DFT results

Crystal, System, Theory, Remark, ν_harm [cm^-1]
beta-Ga2O3, "silicon–lithium complex (Si_Ga–Li_Ga), charge +1, at a 4-fold site of Ga, C1 symmetry, local vibrational mode: the 3rd highest of 3, mainly a stretch of O-Si", HSE06 at r2SCAN's lattice, "its lab check passed, but had no case like this; may lie within the host's longitudinal optical band", 854